DFT results

When the gas-phase reaction AlH(CH3)Br → AlH(CH3) + Br is calculated with a collision-limit estimate on ωB97M-V//PBE0-D3(BJ) with Lindemann falloff (remark: not checked against measurements), the log₁₀ kub (s⁻¹), upper bound at T = 300 °C and p(N2) = 100 Pa is -23.6.

When the reaction Ti(N(CH3)2)3Cp(g) + 15/4 [AlH(CH3)2]2(g) → TiAl(s) + 13/2 Al(CH3)3(g) + 3 HCN(g) + 7/2 CH4(g) is calculated with optB88-vdW//rev-vdW-DF2 (remark: this method missed its lab check, putting depositions too far uphill), the electronic contribution to the reaction energy is 5.06 eV, the Gibbs free energy of reaction at 200 °C and 1 bar partial pressure of each gas is -1.91 eV, the Gibbs free energy of reaction at 300 °C and 1 bar partial pressure of each gas is -3.30 eV and the Gibbs free energy of reaction at 400 °C and 1 bar partial pressure of each gas is -4.67 eV.

When a two-atom system of uncharged I and Au in free space (zero of energy at infinitely separated atoms, lowest electronic state obtained) is calculated with scalar-relativistic r²SCAN (remark: not checked against measurements), the interaction energy at a separation of 1.5 Å is 35.65 eV, the interaction energy at a separation of 1.6 Å is 21.91 eV, the interaction energy at a separation of 1.8 Å is 6.929 eV, the interaction energy at a separation of 2 Å is 0.550 eV, the interaction energy at a separation of 2.2 Å is -1.942 eV and the interaction energy at a separation of 2.4 Å is -2.673 eV.

We ran r²SCAN + Boltzmann transport with a constant mean free path on hexagonal BaSn5 [P6/mmm] (r²SCAN geometry) (remark: this method missed its lab check; the bands' parts of the mean Hall coefficient nearly cancel, so unequal scattering could change even its sign; so anisotropic that a polycrystal's value can lie far from the mean) and found that its normal Hall coefficient at 295 K (low field along a, negative for n-type conduction) is 1.13 ×10⁻¹⁰ m³/C, its low-field ordinary Hall coefficient RH at 295 K for B ∥ c is -0.129 ×10⁻¹⁰ m³/C and its direction-averaged ordinary low-field Hall coefficient RH at 295 K (negative for electrons) is 0.708 ×10⁻¹⁰ m³/C.

When Ru6 cluster adsorbed on clean IrO2(110) (prior to any reaction with the substrate) is calculated with r²SCAN+rVV10 (remark: this method missed its lab check; may include a change of the surface itself; the thin slab distorts), the energy of the heaped or upright form less the flat-lying form is -0.24 eV.

We ran RPBE ΔSCF on r²SCAN+rVV10 geometries on a C atom (bonded to 2 F, and to Ni of the surface) of intact adsorbed CF2 on bare NiAl(110) (coverage 1.08 per nm²) (remark: not checked against measurements; at best metastable, as a reacted form is lower) and found that its C 1s CLS relative to C coordinated to 2 F in an isolated CF2 molecule, with the pre-adsorption surface work function added is -6.24 eV.

We ran harmonic transition-state theory on optB88-vdW//rev-vdW-DF2 on decomposition of adsorbed Rh(CH2CHCH2)2(CH2CHCH) to adsorbed Rh(CH2CHCH2)2 and adsorbed CH2CHCH on the Rh(211) surface (remark: the same calculation in rev-vdW-DF2 missed its lab check on barriers; the saddle is mainly another motion than the bond's breaking) and found that its log10 of the forward rate coefficient in s⁻¹ at 200 °C is 11.6, its log10 of the forward rate coefficient in s⁻¹ at 300 °C is 11.9, its log10 of the forward rate coefficient in s⁻¹ at 400 °C is 12.0 and its log10 of the reverse rate coefficient in s⁻¹ per surface site at 300 °C, for unit coverages of the reacting species is 7.1.

We ran HSE06 on r²SCAN geometries on an O atom (bonded to 1 In, 1 Ga and 1 Zn; to 2 In, 1 Ga and 1 Zn without the defect; 2.87 Å from the defect) at an O vacancy holding two H (charge +2; as one H on metal and a hydroxyl; the missing O was bonded to 1 In, 1 Ga and 1 Zn; nearest metals In at 2.0 Å, Ga at 2.0 Å, Zn at 2.5 Å, Zn at 2.9 Å and Ga at 2.9 Å) in InGaZnO4 (amorphous, quench rate = 3 K/ps) (remark: such values missed their lab check; a learned potential made the glass; the sign means little, as η is near 1) and found that its electric quadrupole coupling constant C_Q of the O-17 nucleus is 3.09 MHz.

We ran r²SCAN+rVV10 on the reaction HfCl4 → HfCl3* + Cl* at a full inhibitor layer of CF3COOH (bound by CF3COOH → C2O2F3* + ½ H2; 6.1 per nm²) on clean Cu(111) surface (cell footprint 1.48 nm²) (remark: the inhibitors move aside, over an unknown barrier) and found that its net Bader charge of the reacting Cu atom at the TS is 0.13 e, its net Bader charge of the reacting Hf atom at the TS is 2.48 e and its net Bader charge of the reacting Cl atom at the TS is -0.67 e.

We ran rev-vdW-DF2//r²SCAN+rVV10 on HCl adsorbed on fluorinated rutile GeO2(110), with 5.6 terminal F and 5.6 bridging F per nm² (coverage 0.93 per nm², intact) (remark: not checked against measurements; depends on the slab's thickness) and found that its Ead (negative values indicate attraction to the surface) is -0.23 eV.

When a surface W atom (bonded to H and 10 W, and to C and Si of the adsorbate; 0.1 Å above the adsorbate-free surface's top heavy atom) beside reacted SiMe3(NHSiMe3) (split into C5H16NSi2 (on W) and CH3 (on W)) on clean W(110) surface (areal coverage of 0.88 per square nanometer) is calculated with PBEsol ΔSCF on r²SCAN+rVV10 geometries (remark: its lab check passed, but had no case like this; other products may be lower), the W 4f7/2 core-level binding energy (CLBE, Fermi-level reference, aligned to one measured peak) is 31.23 eV and the W 4f7/2 binding energy shift relative to the substrate peak is -0.16 eV.

When the band of the antisymmetric C-H stretch of CH3 bonded to C (6 modes per cell) at the reacting site after the step Ge-H* + Hf(NEtMe)4 → Ge-Hf(NEtMe)3* + HNEtMe on H-terminated Ge(100)-(2×1) (one H per dimer atom) (cell covering 1.3 square nanometres) is calculated with rev-vdW-DF2 (remark: the product may have lower forms), the avg. bond length (stretching bonds) is 1.102 Å.

When heavily silicon-doped ZnO (P63mc, 6.25% of the zinc replaced, 2.6×10²¹ dopant atoms/cm³) (periodic neutral impurities, r2SCAN lattice of the undoped host, spin-orbit coupling neglected) is calculated with LAK on r²SCAN geometries (remark: the same calculation in HSE06 missed its lab check), the optical effective mass of electrons m*_opt is 0.728 mₑ and the unscreened plasma frequency is 3.17 eV.

When C replacing Ga (C_Ga) in gallium(III) phosphide is calculated with DD-RSH-CAM (remark: this method missed its lab check), the donor level (0/+1) above Ev is 1.23 eV, the donor ionization energy (0/+1) is 1.08 eV, the acceptor ionization energy (-1/0) is 1.50 eV and the acceptor level (-1/0) below Ec is 0.81 eV. In experiments on GaP (F-43m), the defect level above the valence band is 0.054 eV (for C, acceptor).

When an added oxygen atom in amorphous Ta2N (average over simulation cells) is calculated with DFT (r2SCAN) (remark: not checked against measurements; the glass itself settled at a site, which makes this unsure; a most stable site has a host atom moved to another place, and a lower one may have been missed; a learned potential made the glass), the zero-point correction to the solution energy at the most stable site (from triplet O2 gas) is 0.03 eV and the zero-point correction to the activation energy of diffusion is 0.00 eV.

We ran r²SCAN+rVV10 on trichloro(cyclopentadienyl)hafnium adsorbed on clean Ru(0001) surface (cell footprint 1.01 nm²) (remark: the adsorbed molecule has a nearly broken bond) and found that its non-dissociative adsorption energy (negative if bound) is -3.56 eV.

When the complexation reaction [Ge(OH)4] + C2H2O4 → [Ge(C2O4)(OH)2(H2O)2] in water (ligand, in any protonation state: oxalate) is calculated with ωB97M-V/SMD//B3LYP-D4 with 12 explicit outer waters plus a DLPNO-CCSD(T) correction found without them (remark: not checked against measurements, and ωB97M-V/SMD's mean absolute error on binding constants is 1.8 log units), the log K at 25 °C is 1.2.

We ran r²SCAN+rVV10 on CO adsorbed on diamond(100)-(2×1), with one H on each dimer atom (coverage 0.99 per nm², intact) and found that its surface deformation energy is 0.00 eV, its E_def(adsorbate) is 0.00 eV, its interaction energy of the deformed adsorbate and surface is -0.11 eV, its ΔEc,nl on adsorption (nonlocal dispersion term) is -0.09 eV, its ΔZPE_ads is 0.01 eV and its highest adsorbate harmonic frequency is 2186 cm⁻¹.

When atomic I adsorbed on Si-terminated hexagonal MoSi2(10-11) is calculated with rev-vdW-DF2 (remark: this method missed its lab check; the surface itself rearranges), the adsorption energy, with more negative values meaning stronger binding is -2.68 eV and the formation energy referenced to gas-phase HI and H2 is -1.56 eV.

We ran B2GP-PLYP-D3(BJ)//ωB97X-D3(BJ) on electron-impact dissociative attachment of RuCl(CO) gas forming Ru(CO) and Cl⁻ (remark: not checked against measurements; a ground state's spin is unsure) and found that its thermochemical threshold at 0 K is -0.06 eV.

When a freestanding ZrO2 membrane with (110) faces and 6 cation layers, derived from the tetragonal P42/nmc polymorph (symmetry-constrained bare slab at +3% biaxial strain, indexed to a 3.6 × 3.6 × 5.2 Å cell) is calculated with r²SCAN on r²SCAN+rVV10 geometries (remark: not checked against measurements; keeps its phase only while its symmetry is held), the E_surf (mean of both faces, relative to the equally strained crystal) is 2.1 J m⁻², the relative energy (unstrained monoclinic P21/c bulk taken as zero) is 739.5 meV per cation and the unsigned vacuum potential jump ΔV_vac between opposite faces is 0.01 eV.

When NH on unpassivated C54-TiSi2(001) (non-dissociative adsorption, θ = 0.64 nm⁻²) is calculated with optB88-vdW (remark: may include a relaxation of the slab itself; the thin slab distorts; the surface is metastable, as it has a lower form), the length of the shortest adsorbate-to-surface N-Si bond is 1.84 Å.

We ran DFT (LDA) on orthorhombic antipolar Hf0.5Zr0.5O2 (space group No. 61, Pbca) containing gallium on 6.25% of its cation sites and charge-balancing oxygen vacancies on 1.56% of its O sites (epitaxially strained to the (001) plane of the polar phase at -1% biaxial strain, in its own lowest-energy orientation, single Hf15Zr15Ga2O63 SQS) (remark: not checked against measurements) and found that its relative energy with respect to the ferroelectric Pca2_1 film is -9.0 meV per formula unit.

When (Ga, Li) co-doped anatase TiO2 (1 Ga_Ti + 1 Li_i in 16 f.u.) (relaxed to zero stress, lowest-energy configuration sampled, SG C2, axes as in ideal anatase, a ≤ b) is calculated with r²SCAN+rVV10 (remark: this method missed its lab check), the a-axis soft-mode frequency is 242 cm⁻¹, the ω_soft (E ∥ b) is 242 cm⁻¹, the ω_soft (E ∥ c) is 330 cm⁻¹, the ratio of the soft-mode dielectric strength to the ionic permittivity along a is 0.22, the relative weight of the soft mode in the phonon part of the permittivity (E ∥ b) is 0.22 and the Δε_soft/ε_ion along c is 0.26.

We ran optB88-vdW//rev-vdW-DF2 on the reaction cyclo[CH2CH2CH2CH2CH2CH2]* → cyclo[CH2CH2CH2CH2CH2CH]* + H* on Al-terminated RuAl(100) (remark: the same calculation in rev-vdW-DF2 missed its lab check) and found that its ETS − EIS, with the adsorbed reactant as initial state is 1.50 eV and its ETS relative to the gas-phase reactant is 0.98 eV.

We ran DFT (r2SCAN) on a Zn atom (with a share of the trapped electrons; neighbours O at 1.98, 2.00 and 2.00 Å; nearest metal Ga at 2.33 Å; 4.2 Å from the defect) at interstitial H (charge -1; as a hydroxyl; nearest metals Zn at 2.3 Å, Ga at 2.3 Å, Ga at 2.5 Å, Ga at 3.2 Å and Zn at 3.3 Å) in amorphous Ga-Zn oxide (Ga:Zn = 1:1) (remark: not checked against measurements; a learned potential made the glass; it may ionize in a larger cell; metals trap two of the electrons, and in HSE06 such forms are almost never as stable as charge +1; includes a lasting rearrangement of the glass; without the cell's charged background, about 0.2 eV higher per unit of positive charge; with the core hole its sign may differ) and found that its Zn 1s binding energy shift in the initial-state approximation, relative to the Zn mean in the pristine film is 0.17 eV and its Zn 1s binding energy shift in the initial-state approximation, relative to the same atom without the defect is -0.13 eV.

We ran dielectric-dependent range-separated hybrid r²SCAN on Sn_Ge in free-standing puckered monolayer GeSe (remark: the defect holds the carrier little better than the perfect sheet does; an unsure charge correction; such values missed their lab check) and found that its transition level (-2/0) above Ev is 2.62 eV, its transition level (-2/0) below Ec is 0.03 eV and its ε(0/-2) − E_vac is -2.89 eV.

We ran PBE0-D3(BJ) on r²SCAN+rVV10 geometries on one H2O molecule in amorphous SiN:H containing 20 at.% hydrogen (modeled as Si44N62H26) (remark: not checked against measurements; the glass is a bond-switching model; for the intact gas, which may also react with the glass) and found that its E_sol (most stable site, vs. free gas, < 0 if bound, median of 5 cells) is -0.66 eV.

We ran r²SCAN with HSE06 band edges on Zn at an interstitial site (Zn_i) in tetragonal perovskite barium titanium oxide (remark: the perfect host is probably unstable at 0 K; a lower state may be missing; a further charge may be stable) and found that its highest stable charge state is 2 e and its lowest stable defect charge state is 0.00 e.

We ran transition-state theory on ωB97M-V//r²SCAN+rVV10 on (cyclopentadienyl)trimethoxohafnium adsorbed on AlN(0001) with θ(NH2) = 0.75 and θ(NH3) = 0.25 per top-layer Al atom (cell footprint 1.00 nm²) (remark: not checked against measurements; the polar slab has an unscreened field) and found that its lg(k_des/s⁻¹), molecular desorption, T = 150 °C is 11.3.

When the band of the twist of SiH2 bonded to two Si (2 modes per cell) at the reacting site before the step H* + H* → H2(g) (with one atom from each of two neighbouring top atoms that aren't dimerised (SiH-H and SiH-H); each site atom also has an outer H) on H-covered Si(001)-2×1 (2.4 nm² cell) is calculated with DFT (PBEsol) (remark: not checked against measurements; rough, from few k-points), the IR band intensity per simulation cell (sum over both field directions parallel to the surface) is 15 km/mol.

We ran DFT (r2SCAN) on slip by 1/2[11-1] on (112) in cubic CuPd [Pm-3m] and found that its slip vector magnitude is 2.581 Å.